Simulation summary

InGaZnO4 in a low-density amorphous state at 5.24 g/cm³, Zn atom (bonded to 3 O and 1 H; to 4 O without the defect; 1.82 Å from the defect) at an O vacancy holding two H (charge 0; as two H on metals; the missing O was bonded to 1 In, 1 Ga and 1 Zn; nearest metals Ga at 1.7 Å, Zn at 2.0 Å, In at 2.6 Å, Zn at 3.0 Å and In at 3.6 Å)
functional: LAK on r2SCAN geometries
remark: such values missed their lab check; a learned potential made the glass; includes a lasting rearrangement of the glass
C_Q(⁶⁷Zn): 28.6 MHz

amorphous In-Ga-Zn oxide (In:Ga:Zn = 1:3:6), Zn atom (bonded to 4 O; 3.65 Å from the defect) at an O vacancy holding one H (charge +1; as H on metal; the missing O was bonded to 4 Zn; nearest metals Zn at 1.8 Å, Zn at 2.1 Å, Zn at 2.7 Å, Zn at 2.8 Å and Ga at 3.5 Å)
functional: LAK on r2SCAN geometries
remark: such values missed their lab check; a learned potential made the glass
C_Q(⁶⁷Zn): 25.6 MHz

Ga-Zn-O in the amorphous phase (Ga:Zn at. ratio 2:1), Zn atom (bonded to 4 O; 3.13 Å from the defect) at interstitial H (charge -1; as a hydroxyl; nearest metals Ga at 2.4 Å, Ga at 2.6 Å, Ga at 2.9 Å, Zn at 3.0 Å and Ga at 3.1 Å)
functional: HSE06 on r2SCAN geometries
remark: such values missed their lab check; a learned potential made the glass; metals trap two of the electrons
C_Q(⁶⁷Zn): 35.8 MHz

Ga-Zn-O in the amorphous phase (Ga:Zn at. ratio 1:2), Zn atom (bonded to 4 O at 1.87 to 2.06 Å), quenched sample no. 4, free of defects
functional: r2SCAN with semicore states
remark: such values missed their lab check; a learned potential made the glass
C_Q(⁶⁷Zn): -24.1 MHz

In-Zn-O in the amorphous phase (In:Zn at. ratio 1:2), Zn atom (bonded to 4 O at 1.83 to 2.07 Å), quenched sample no. 6, free of defects
functional: LAK on r2SCAN geometries
remark: such values missed their lab check; a learned potential made the glass
C_Q(⁶⁷Zn): -28.6 MHz

amorphous In-Ga-Zn oxide (In:Ga:Zn = 4:1:1), Zn atom (bonded to 4 O; 3.86 Å from the defect) at an O vacancy holding two H (charge 0; as two H on metals; the missing O was bonded to 3 In and 1 Zn; nearest metals In at 2.2 Å, Zn at 2.2 Å, In at 2.3 Å, In at 2.5 Å and Ga at 3.2 Å)
functional: HSE06 on r2SCAN geometries
remark: such values missed their lab check; a learned potential made the glass
C_Q(⁶⁷Zn): -28.3 MHz

a-In–Ga–Zn–O with cation ratio In:Ga:Zn = 3:1:1, Zn atom (bonded to 4 O at 1.95 to 2.00 Å), quenched sample no. 6, free of defects
functional: r2SCAN with semicore states
remark: such values missed their lab check; a learned potential made the glass
C_Q(⁶⁷Zn): -17.2 MHz

amorphous In-Zn oxide (In:Zn = 2:1), Zn atom (bonded to 4 O; 3.49 Å from the defect) at an O vacancy (charge +2; the missing O was bonded to 2 In and 1 Zn; nearest metals In at 2.4 Å, Zn at 2.6 Å, In at 2.8 Å, In at 3.0 Å and In at 3.1 Å)
functional: HSE06 on r2SCAN geometries
remark: such values missed their lab check; a learned potential made the glass
C_Q(⁶⁷Zn): 24.9 MHz

amorphous In-Ga-Zn oxide (In:Ga:Zn = 2:3:1), Zn atom (bonded to 4 O; 3.92 Å from the defect) at an O vacancy (charge 0; the missing O was bonded to 2 In, 1 Ga and 1 Zn; nearest metals Zn at 1.4 Å, In at 1.8 Å, In at 2.3 Å, Ga at 2.7 Å and Ga at 3.8 Å)
functional: LAK on r2SCAN geometries
remark: such values missed their lab check; a learned potential made the glass
C_Q(⁶⁷Zn): 15.4 MHz

Ga-Zn-O in the amorphous phase (Ga:Zn at. ratio 1:5), Zn atom (bonded to 4 O; 3.51 Å from the defect) at an O vacancy holding one H (charge +1; as H on metal; the missing O was bonded to 1 Ga and 3 Zn; nearest metals Ga at 1.8 Å, Zn at 2.1 Å, Zn at 2.6 Å, Zn at 2.8 Å and Ga at 3.2 Å)
functional: LAK on r2SCAN geometries
remark: such values missed their lab check; a learned potential made the glass
C_Q(⁶⁷Zn): 23.8 MHz

a-In–Ga–Zn–O with cation ratio In:Ga:Zn = 1:2:1, Zn atom (bonded to 3 O; to 4 O without the defect; 3.84 Å from the defect) at an O vacancy (charge 0; the missing O was bonded to 1 In and 2 Ga; nearest metals Ga at 1.6 Å, Ga at 1.6 Å, In at 2.9 Å, Ga at 3.1 Å and Zn at 3.1 Å)
functional: HSE06 on r2SCAN geometries
remark: such values missed their lab check; a learned potential made the glass
C_Q(⁶⁷Zn): 51.3 MHz

In-Zn-O in the amorphous phase (In:Zn at. ratio 1:3), Zn atom (bonded to 5 O; to 4 O without the defect; 2.58 Å from the defect) at interstitial H (charge -1; as a hydroxyl; nearest metals In at 2.4 Å, In at 2.5 Å, Zn at 2.6 Å, Zn at 2.8 Å and In at 3.0 Å)
functional: LAK on r2SCAN geometries
remark: such values missed their lab check; a learned potential made the glass; it may ionize in a larger cell; metals trap two of the electrons, and in HSE06 such forms are almost never as stable as charge +1
C_Q(⁶⁷Zn): -22.6 MHz

amorphous In-Ga-Zn oxide (In:Ga:Zn = 1:1:4), Zn atom (bonded to 5 O; to 6 O without the defect; 2.62 Å from the defect) at an O vacancy with one H 4.2 Å away (charge -1; as H on metal; the missing O was bonded to 1 In and 3 Zn; the metals nearest to the vacant site are Ga at 1.5 Å, In at 1.8 Å, Zn at 2.5 Å, Zn at 2.6 Å and Zn at 3.3 Å)
functional: DFT-r2SCAN
remark: such values missed their lab check; a learned potential made the glass; metals trap two of the electrons, and in HSE06 such forms are almost never as stable as charge +1
C_Q(⁶⁷Zn): 19.4 MHz
ηQ: 0.89

a-In–Ga–Zn–O with cation ratio In:Ga:Zn = 10:1:1, Zn atom (bonded to 4 O; to 5 O without the defect; 2.50 Å from the defect) at an O vacancy (charge +2; the missing O was bonded to 2 In and 2 Zn; nearest metals Zn at 2.2 Å, In at 2.3 Å, In at 2.5 Å, Zn at 2.5 Å and In at 3.4 Å)
functional: DFT-r2SCAN
remark: such values missed their lab check; a learned potential made the glass
C_Q(⁶⁷Zn): 49.9 MHz
ηQ: 0.04

In-Zn-O in the amorphous phase (In:Zn at. ratio 5:1), Zn atom (bonded to 4 O at 1.91 to 2.05 Å), quenched sample no. 6, free of defects
functional: LAK on r2SCAN geometries
remark: such values missed their lab check; a learned potential made the glass
C_Q(⁶⁷Zn): 24.2 MHz

a-In–Ga–Zn–O with cation ratio In:Ga:Zn = 5:1:6, Zn atom (bonded to 4 O; 3.89 Å from the defect) at interstitial H (charge -1; as H on metal; nearest metals Zn at 1.6 Å, In at 2.0 Å, In at 3.3 Å, In at 3.3 Å and Zn at 3.4 Å)
functional: DFT-r2SCAN
remark: such values missed their lab check; a learned potential made the glass; usually not the lowest form at this charge; the sign means little, as η is near 1
C_Q(⁶⁷Zn): 21.3 MHz
ηQ: 0.98

amorphous In-Ga-Zn oxide (In:Ga:Zn = 2:1:3), Zn atom (bonded to 4 O; 3.69 Å from the defect) at interstitial H (charge -1; as a hydroxyl; nearest metals Zn at 2.5 Å, Zn at 2.6 Å, Zn at 2.6 Å, Ga at 2.7 Å and In at 2.7 Å)
functional: LAK on r2SCAN geometries
remark: such values missed their lab check; a learned potential made the glass; it may ionize in a larger cell; metals trap two of the electrons, and in HSE06 such forms are almost never as stable as charge +1
C_Q(⁶⁷Zn): 12.8 MHz

a-In–Ga–Zn–O with cation ratio In:Ga:Zn = 1:4:1, Zn atom (bonded to 4 O; 2.31 Å from the defect) at interstitial H (charge +1; as a hydroxyl; nearest metals Ga at 2.3 Å, Zn at 2.3 Å, Ga at 2.4 Å, Ga at 2.5 Å and In at 2.8 Å)
functional: DFT-r2SCAN
remark: such values missed their lab check; a learned potential made the glass
C_Q(⁶⁷Zn): 29.2 MHz
ηQ: 0.13

amorphous Ga-Zn oxide (Ga:Zn = 1:1), Zn atom (bonded to 4 O; 3.92 Å from the defect) at interstitial H (charge -1; as H on metal; nearest metals Zn at 1.6 Å, Zn at 1.8 Å, Ga at 2.9 Å, Zn at 3.2 Å and Zn at 3.3 Å)
functional: HSE06 on r2SCAN geometries
remark: such values missed their lab check; a learned potential made the glass; usually not the lowest form at this charge
C_Q(⁶⁷Zn): 16.5 MHz

In-Zn-O in the amorphous phase (In:Zn at. ratio 1:5), Zn atom (with a share of the trapped electrons; neighbours O at 1.94, 1.97 and 2.01 Å; nearest metal In at 2.50 Å; 3.86 Å from the defect) at interstitial H (charge -1; as a hydroxyl; nearest metals Zn at 2.5 Å, Zn at 2.6 Å, Zn at 2.6 Å, Zn at 2.7 Å and In at 2.7 Å)
functional: DFT-r2SCAN
remark: such values missed their lab check; a learned potential made the glass; it may ionize in a larger cell; metals trap two of the electrons, and in HSE06 such forms are almost never as stable as charge +1; includes a lasting rearrangement of the glass; the sign means little, as η is near 1
C_Q(⁶⁷Zn): -12.4 MHz
ηQ: 0.86

a-In–Ga–Zn–O with cation ratio In:Ga:Zn = 1:1:2, Zn atom (bonded to 4 O at 1.90 to 2.28 Å), quenched sample no. 8, free of defects
functional: r2SCAN with semicore states
remark: such values missed their lab check; a learned potential made the glass
C_Q(⁶⁷Zn): 36.7 MHz

amorphous In-Ga-Zn oxide (In:Ga:Zn = 2:1:2), Zn atom (bonded to 4 O; 3.77 Å from the defect) at interstitial H (charge +1; as a hydroxyl; nearest metals Zn at 2.4 Å, Zn at 2.5 Å, Zn at 2.5 Å, In at 2.6 Å and In at 3.0 Å)
functional: LAK on r2SCAN geometries
remark: such values missed their lab check; a learned potential made the glass; includes a lasting rearrangement of the glass
C_Q(⁶⁷Zn): 21.2 MHz

In-Zn-O in the amorphous phase (In:Zn at. ratio 1:1), Zn atom (bonded to 5 O at 1.94 to 2.23 Å), quenched sample no. 6, free of defects
functional: LAK on r2SCAN geometries
remark: such values missed their lab check; a learned potential made the glass
C_Q(⁶⁷Zn): -17.8 MHz

amorphous In-Ga-Zn oxide (In:Ga:Zn = 3:1:2), Zn atom (bonded to 4 O; 2.20 Å from the defect) at an O vacancy (charge +2; the missing O was bonded to 1 In, 2 Ga and 1 Zn; nearest metals Zn at 2.2 Å, Ga at 2.3 Å, Ga at 2.4 Å, In at 2.5 Å and Zn at 3.4 Å)
functional: HSE06 on r2SCAN geometries
remark: such values missed their lab check; a learned potential made the glass
C_Q(⁶⁷Zn): 35.5 MHz